Computed values

Ga2Pd in Fm-3m, (331) surface plane
functional: r²SCAN
γ_surf: 1.03 J/m^2

Sn2MnO6 in Pbcn, (211) surface plane
functional: r²SCAN
γ_surf: 1.59 J/m^2

Ho2O2S in P-3m1
functional: HSE06
κph at room temperature along the most thermally conductive direction, from the BTE at the HSE06 level: 16.52 W/m-K

Al2SrAs2O7 in R32
functional: HSE06
enthalpy of formation: -2.41 eV/atom

Sn2ZrO6 in P-31m, (2-1-12) surface plane
functional: r²SCAN
γ_surf: 1.36 J/m^2

SrGeSe2 in P21/c, temperature: 300, grain: 20
functional: Boltzmann equation in r²SCAN
average lattice thermal conductivity at room temperature from the Boltzmann transport equation with r2SCAN: 0.84 W/m-K
minimum principal component of κph(300 K) from the BTE at the r²SCAN level: 0.70 W/m-K
κL,max/κL,min at room temperature (r2SCAN, BTE): 1.46
average phonon linewidth-to-frequency ratio at room temperature from the Boltzmann transport equation with r2SCAN: 7.34 %
coherence fraction κC/(κP + κC) at room temperature from r2SCAN BTE calculations: 27.20 %
r2SCAN orientationally averaged lattice thermal conductivity κ_lat for 20 nm grains at room temperature: 0.641 W/m-K

Er5P4S in I4/m
functional: phonons alone in r²SCAN, at 300 K
electron mean free path λ at room temperature (r2SCAN): 19.1 nm

AlCoFe2 in P4/nmm, double counting: fixed, bands: r2scan, kelvin: 600
functional: r²SCAN+DMFT at 600 K with a fixed double counting
relative change in ρ at one-tenth of the assumed scattering rate: 3 %
thermoelectric power factor S²σ of the paramagnetic phase at 600 K from DMFT: 1.6 μW/(cm K²)
paramagnetic-state electron thermal conductivity at 600 K from dynamical mean-field theory: 7.9 W/m-K

K4TeO5 in I4
functional: r²SCAN
shear modulus μ: 15 GPa
E: 39 GPa

orthorhombic Ta2CaO6, (201) surface plane
functional: r²SCAN
E_vac − E_VBM: 6.25 eV

Nb3ScO9 in P21/m
functional: r²SCAN
lattice thermal conductivity along the a axis at room temperature from the Boltzmann transport equation with r2SCAN: 3.35 W/m-K
phonon thermal conductivity along b at room temperature from r²SCAN Boltzmann transport calculations: 4.37 W/m-K
κL,c(300 K) from DFT (r2SCAN) + phonon BTE: 3.77 W/m-K
cutoff MFP giving half of the total lattice thermal conductivity at room temperature by the BTE with the r2SCAN meta-GGA: 35.4 nm
r2SCAN-BTE orientationally averaged lattice thermal conductivity at room temperature in the isotopically pure limit: 3.82 W/m-K
4-phonon to total scattering rate ratio for heat-carrying modes (phonon BTE, r2SCAN, 300 K): 5.0 %

B2 IrSc, spin-orbit: if heavy
functional: the Boltzmann equation for a metal (on r²SCAN's electron-phonon coupling, with PBEsol's spin-orbit correction)
phonon-limited electrical resistivity at room temperature (r2SCAN, including any spin-orbit correction): 4.73 μΩ-cm
r2SCAN electron-phonon resistivity at room temperature in the lowest-resistivity direction, including any SOC correction: 4.73 μΩ-cm
resistivity anisotropy ρ_max/ρ_min (r2SCAN, with any spin-orbit correction): 1.00
r2SCAN electron mean free path at room temperature, including any spin-orbit correction: 94.4 nm
electron Drude lifetime τD at room temperature from r2SCAN, with spin–orbit correction if any: 127.6 fs
electrical resistivity of a square nanowire 8 nm wide at room temperature (r2SCAN, with any SOC correction): 34.9 μΩ-cm

Ga2Sr in P6/mmm
functional: phonons alone in PBEsol, at 300 K
300 K mean free path of conduction electrons: 6.8 nm

AlCuPt2 in P4/mmm
functional: r²SCAN
enthalpy of formation: -0.75 eV/atom

GeTe in Cmcm
functional: r²SCAN+D4
remark: without scattering by electrons
lattice thermal conductivity along the a axis at room temperature from the Boltzmann transport equation with r2SCAN: 5.85 W/m-K
phonon thermal conductivity along b at room temperature from r²SCAN Boltzmann transport calculations: 0.77 W/m-K
κL,c(300 K) from DFT (r2SCAN) + phonon BTE: 6.10 W/m-K
r2SCAN-BTE orientationally averaged lattice thermal conductivity at room temperature in the isotopically pure limit: 4.35 W/m-K
largest principal value of the r2SCAN BTE lattice thermal conductivity tensor at room temperature: 6.10 W/m-K
experiment: GeTe (rhombohedral, R3m): thermal conductivity = 8 W/(m K) (300 K, total, p-type with high carrier concentration), thermal conductivity = 3.37 W/(m K) (polycrystal, 7.8e+20 carriers per cm³, 298 K, lattice part)

SrCa3Mg4Si8O24 in P2
functional: r²SCAN+rVV10
calculated density: 3.44 g/cm^3
E_hull (compound itself excluded from the hull): 2 meV atom⁻¹
cohesive energy: 6.31 eV/atom

CrNaCs2Cl6 in Fm-3m
functional: HSE06
calculated energy gap: 3.85 eV

Ag2ZnSiTe4 in I-42m
functional: r²SCAN+rVV10
largest principal value of the r2SCAN BTE lattice thermal conductivity tensor at room temperature: 1.38 W/m-K

Al2MgSiN4 in I-42m, (102) surface plane
functional: r²SCAN
E_vac − E_VBM: 5.17 eV

KBS2 in R-3c
functional: r²SCAN
enthalpy of formation: -1.02 eV/atom

chalcopyrite AlCuTe2
functional: r²SCAN+rVV10
remark: without LO-TO splitting
highest Γ-point phonon frequency: 324 cm⁻¹

RhMg6Li in I4/mmm
functional: Meep, on r²SCAN
WGP extinction ratio at 193 nm: -0.3 dB
wire-grid transmission for the passed polarisation at 193 nm: 17 %

MgBa2O3 in C2/c
functional: AMSET (on r²SCAN's bands)
photodiode electron mobility μn: 5.7 cm2/V·s
hole mobility in the photodiode: 1.7 cm2/V·s

Zr2ScN3 in Immm
functional: anisotropic Eliashberg theory in r²SCAN
r2SCAN superconducting critical temperature from the anisotropic Eliashberg equations: 3.9 K

Be2GeSiP4 in I-4, (121) surface
functional: r²SCAN+rVV10
γ_surf: 1.39 J/m^2

Pr2CF2 in P-3m1
functional: BSE on r²SCAN
F K-edge linear dichroism: 0.59 Mb
Bethe-Salpeter exciton binding energy Eb of the first F 1s absorption peak: -0.3 eV

delafossite CuScO2 in R-3m
functional: r²SCAN
largest principal value of the r2SCAN BTE lattice thermal conductivity tensor at room temperature: 29.78 W/m-K

AlCa2SrN3 in P21/c
functional: r²SCAN
remark: without LO-TO splitting
highest Γ-point phonon frequency: 682 cm⁻¹

NbIBr2Cl in Immm, (011) surface plane
functional: r²SCAN+rVV10
E_vac − E_VBM: 6.51 eV

orthorhombic CaTiO3 in Pnma
functional: r²SCAN
enthalpy of formation: -3.45 eV/atom
experiment: formation enthalpy = -1658.5 kJ/mol (perovskite, 298 K)

suredaite (SnPbS3)
functional: HSE06+D3
calculated minimum direct band gap: 1.50 eV
calculated band gap in the presence of spin-orbit coupling: 1.41 eV
calculated density: 6.30 g/cm^3
E_hull (compound itself excluded from the hull): -24 meV atom⁻¹
experiment: band gap = 1.05 eV (orthorhombic), density = 6.01 g/cm³ (orthorhombic, calculated from X-ray cell)

SrO3 in Aea2
functional: Boltzmann equation in r²SCAN
r2SCAN coherence fraction κC/(κP + κC) at room temperature: 11.35 %
κL,max/κL,min at room temperature (r2SCAN, BTE): 1.15
minimum principal component of κph(300 K) from the BTE at the r²SCAN level: 2.26 W/m-K
mean fractional phonon linewidth ⟨Γ/ω⟩ at room temperature from r²SCAN: 7.5 %
average lattice thermal conductivity at room temperature from the Boltzmann transport equation with r2SCAN: 2.47 W/m-K